{"formula": "Ni3Pd2Ta", "sg": "Cmmm", "xc": "r²SCAN", "average QTAIM atomic volume of Ta [Å^3]": 12.4, "average QTAIM atomic volume of Ni [Å^3]": 11.6, "average QTAIM atomic volume of Pd [Å^3]": 15.5}
{"formula": "Pd6ScZn3", "sg": "P21/m", "xc": "r²SCAN", "average QTAIM atomic volume of Sc [Å^3]": 10.2, "average QTAIM atomic volume of Pd [Å^3]": 17.3, "average QTAIM atomic volume of Zn [Å^3]": 11.3}
{"formula": "Ac2O5Tc", "sg": "I4/m", "xc": "r²SCAN", "average QTAIM atomic volume of Ac [Å^3]": 21.5, "average QTAIM atomic volume of Tc [Å^3]": 12.7, "average QTAIM atomic volume of O [Å^3]": 14.8}
{"formula": "As2Ni4Sc", "sg": "P42/mnm", "xc": "r²SCAN", "average QTAIM atomic volume of Sc [Å^3]": 10.8, "average QTAIM atomic volume of Ni [Å^3]": 11.6, "average QTAIM atomic volume of As [Å^3]": 17.4}
{"formula": "FFeO4P", "sg": "C2/c", "xc": "r²SCAN+U", "average QTAIM atomic volume of Fe [Å^3]": 7.0, "average QTAIM atomic volume of P [Å^3]": 2.8, "average QTAIM atomic volume of O [Å^3]": 15.3, "average QTAIM atomic volume of F [Å^3]": 14.1}
{"formula": "BiLiO7P2", "sg": "P21", "xc": "r²SCAN", "average QTAIM atomic volume of Li [Å^3]": 3.3, "average QTAIM atomic volume of Bi [Å^3]": 18.0, "average QTAIM atomic volume of P [Å^3]": 2.9, "average QTAIM atomic volume of O [Å^3]": 16.6}
{"formula": "AgHf4Pt", "sg": "P4/mmm", "xc": "r²SCAN", "average QTAIM atomic volume of Hf [Å^3]": 17.5, "average QTAIM atomic volume of Pt [Å^3]": 24.0, "average QTAIM atomic volume of Ag [Å^3]": 23.4}
{"formula": "Ni2SY6", "sg": "P21/c", "xc": "r²SCAN", "average QTAIM atomic volume of Y [Å^3]": 22.2, "average QTAIM atomic volume of Ni [Å^3]": 34.8, "average QTAIM atomic volume of S [Å^3]": 25.8}
{"formula": "Cl6K2RbU", "sg": "R3", "xc": "r²SCAN+U", "average QTAIM atomic volume of Rb [Å^3]": 28.8, "average QTAIM atomic volume of K [Å^3]": 22.0, "average QTAIM atomic volume of U [Å^3]": 22.2, "average QTAIM atomic volume of Cl [Å^3]": 38.2}
{"formula": "CrSe3", "sg": "P21/c", "xc": "r²SCAN+rVV10", "average QTAIM atomic volume of Cr [Å^3]": 10.5, "average QTAIM atomic volume of Se [Å^3]": 26.1}
{"formula": "Ti2NiP", "sg": "P21/m", "xc": "r²SCAN", "average QTAIM atomic volume of Ti [Å^3]": 10.2, "average QTAIM atomic volume of Ni [Å^3]": 16.2, "average QTAIM atomic volume of P [Å^3]": 18.8}
{"formula": "PtSbSr", "sg": "P-6m2", "xc": "r²SCAN+rVV10", "average QTAIM atomic volume of Sr [Å^3]": 19.3, "average QTAIM atomic volume of Pt [Å^3]": 30.6, "average QTAIM atomic volume of Sb [Å^3]": 30.0}
{"formula": "AsLa4NP2", "sg": "Cmcm", "xc": "r²SCAN+rVV10", "average QTAIM atomic volume of La [Å^3]": 23.1, "average QTAIM atomic volume of As [Å^3]": 42.2, "average QTAIM atomic volume of P [Å^3]": 33.1, "average QTAIM atomic volume of N [Å^3]": 16.6}
{"formula": "Sb2SnTe4", "sg": "Cmcm", "xc": "r²SCAN+rVV10", "average QTAIM atomic volume of Sn [Å^3]": 28.1, "average QTAIM atomic volume of Sb [Å^3]": 25.1, "average QTAIM atomic volume of Te [Å^3]": 38.0}
{"formula": "α-Sn2P2O7", "sg": "P21/c", "xc": "r²SCAN", "average QTAIM atomic volume of Sn [Å^3]": 24.2, "average QTAIM atomic volume of P [Å^3]": 2.8, "average QTAIM atomic volume of O [Å^3]": 16.6}
{"formula": "YZr2Ga9", "sg": "P4/mmm", "xc": "r²SCAN", "average QTAIM atomic volume of Y [Å^3]": 14.7, "average QTAIM atomic volume of Zr [Å^3]": 15.1, "average QTAIM atomic volume of Ga [Å^3]": 18.6}
{"formula": "MgZrPt2Sb2", "sg": "I-42d", "xc": "r²SCAN", "average QTAIM atomic volume of Mg [Å^3]": 6.1, "average QTAIM atomic volume of Zr [Å^3]": 14.5, "average QTAIM atomic volume of Pt [Å^3]": 27.4, "average QTAIM atomic volume of Sb [Å^3]": 26.4}
{"formula": "FePSrZn", "sg": "P4/nmm", "xc": "r²SCAN+rVV10", "average QTAIM atomic volume of Sr [Å^3]": 20.0, "average QTAIM atomic volume of Fe [Å^3]": 11.6, "average QTAIM atomic volume of Zn [Å^3]": 26.2, "average QTAIM atomic volume of P [Å^3]": 23.8}
{"formula": "Ta3Br7", "sg": "Cmce", "xc": "r²SCAN+rVV10", "average QTAIM atomic volume of Ta [Å^3]": 14.8, "average QTAIM atomic volume of Br [Å^3]": 31.2}
{"formula": "InO7P2Rb", "sg": "P21/c", "xc": "r²SCAN", "average QTAIM atomic volume of Rb [Å^3]": 26.2, "average QTAIM atomic volume of In [Å^3]": 11.2, "average QTAIM atomic volume of P [Å^3]": 2.8, "average QTAIM atomic volume of O [Å^3]": 16.4}
{"formula": "K3Sb2(NO3)2F7", "sg": "C2/m", "xc": "r²SCAN", "average QTAIM atomic volume of K [Å^3]": 18.6, "average QTAIM atomic volume of Sb [Å^3]": 18.4, "average QTAIM atomic volume of N [Å^3]": 5.3, "average QTAIM atomic volume of O [Å^3]": 14.6, "average QTAIM atomic volume of F [Å^3]": 15.3}
{"formula": "C3GeNb4", "sg": "P63/mmc", "xc": "r²SCAN", "average QTAIM atomic volume of Nb [Å^3]": 12.0, "average QTAIM atomic volume of Ge [Å^3]": 20.0, "average QTAIM atomic volume of C [Å^3]": 11.5}
{"formula": "Cu2In4La3", "sg": "C2/m", "xc": "r²SCAN", "average QTAIM atomic volume of La [Å^3]": 24.6, "average QTAIM atomic volume of Cu [Å^3]": 22.1, "average QTAIM atomic volume of In [Å^3]": 28.9}
{"formula": "C3Ni5Tb2", "sg": "P4/mbm", "xc": "r²SCAN", "average QTAIM atomic volume of Tb [Å^3]": 15.8, "average QTAIM atomic volume of Ni [Å^3]": 13.3, "average QTAIM atomic volume of C [Å^3]": 9.7}
{"formula": "Br6NaTeTl", "sg": "P-31c", "xc": "r²SCAN+rVV10", "average QTAIM atomic volume of Na [Å^3]": 9.5, "average QTAIM atomic volume of Tl [Å^3]": 32.3, "average QTAIM atomic volume of Te [Å^3]": 19.8, "average QTAIM atomic volume of Br [Å^3]": 41.0}
{"formula": "BaCoMnO5Y", "sg": "Cm", "xc": "r²SCAN+U", "average QTAIM atomic volume of Ba [Å^3]": 21.8, "average QTAIM atomic volume of Y [Å^3]": 12.0, "average QTAIM atomic volume of Co [Å^3]": 9.4, "average QTAIM atomic volume of Mn [Å^3]": 9.2, "average QTAIM atomic volume of O [Å^3]": 12.6}
{"formula": "Ag2Ba2CeS5", "sg": "C2/m", "xc": "r²SCAN+rVV10", "average QTAIM atomic volume of Ag [Å^3]": 20.2, "average QTAIM atomic volume of Ba [Å^3]": 26.4, "average QTAIM atomic volume of Ce [Å^3]": 18.5, "average QTAIM atomic volume of S [Å^3]": 28.0}
{"formula": "GaNi9V2", "sg": "P4/mmm", "xc": "r²SCAN", "average QTAIM atomic volume of V [Å^3]": 9.0, "average QTAIM atomic volume of Ni [Å^3]": 11.3, "average QTAIM atomic volume of Ga [Å^3]": 11.2}
{"formula": "ordered InI0.75Br0.25", "sg": "P2/c", "xc": "r²SCAN+rVV10", "average QTAIM atomic volume of In [Å^3]": 29.4, "average QTAIM atomic volume of I [Å^3]": 44.9, "average QTAIM atomic volume of Br [Å^3]": 35.6}
{"formula": "fluorcaphite (Ca4FO12P3Sr)", "xc": "r²SCAN", "average QTAIM atomic volume of Sr [Å^3]": 15.5, "average QTAIM atomic volume of Ca [Å^3]": 11.9, "average QTAIM atomic volume of P [Å^3]": 2.8, "average QTAIM atomic volume of O [Å^3]": 14.9, "average QTAIM atomic volume of F [Å^3]": 17.1}
{"formula": "O7Se2VZn", "sg": "P21/c", "xc": "r²SCAN+U", "average QTAIM atomic volume of Zn [Å^3]": 10.4, "average QTAIM atomic volume of V [Å^3]": 7.3, "average QTAIM atomic volume of Se [Å^3]": 16.5, "average QTAIM atomic volume of O [Å^3]": 14.8}
{"formula": "Al2CaGe2", "sg": "P63/mmc", "xc": "r²SCAN", "average QTAIM atomic volume of Ca [Å^3]": 14.8, "average QTAIM atomic volume of Al [Å^3]": 9.1, "average QTAIM atomic volume of Ge [Å^3]": 37.7}